We ran RPBE on V_Si in IrSi [#62] (remark: the same calculation in r2SCAN missed its lab check on diffusion in compounds; the perfect crystal would probably distort at 0 K; a lower path may exist; the crystal distorts easily, so it may depend on the cell; may not be converged with the cell's size) and found that its Ea for diffusion ∥ a, including the formation energy, stoichiometric material at 300 °C is 3.16 eV and its Q∥c (formation plus migration), stoichiometric crystal at 300 °C is 3.16 eV.

We ran DFT (PBEsol) on the Ni adatom on Ni/Si-terminated fluorite NiSi2(110) (ideal cut) (remark: the same calculation in r2SCAN missed its lab check on pure metals' adatoms; which defect holds an off-stoichiometry is unsure; a lower path may exist; this ideal face wouldn't be stable in equilibrium) and found that its activation energy for diffusion perpendicular to [-110] (formation + migration), stoichiometric crystal at 300 °C is 2.59 eV.